Calculated properties

Task: estimate the PBEsol ΔSCF on r2SCAN+rVV10 geometries result for a surface Ir atom (bonded to 9 Ir, and to Ti of the adsorbate; level with the adsorbate-free surface's top heavy atom) beside intact adsorbed TiF4 on clean Ir(111) surface (adsorption density 0.98 nm⁻²) (remark: its lab check passed, but had no case like this).
Answer: Ir 4f7/2 core-level binding energy relative to EF (calibrated against one experimental peak) 60.39 eV and Ir 4f7/2 BE shift from the substrate signal -0.42 eV

Task: estimate the r2SCAN-D4/SMD//B3LYP-D4 result for the aqueous cleavage of the Si-O bond of Si(CH3)-O at a corner of the cage Si4O6, whose other corners bear H (a cluster model of a low-k organosilicate) by HF (3 further explicit waters, etchant at 1 mol/L, associative path) (remark: this method missed its lab check; the change with temperature is unreliable).
Answer: log10 k (Eyring, per bond, k in s⁻¹, 80 °C, 1 M etchant) 3.3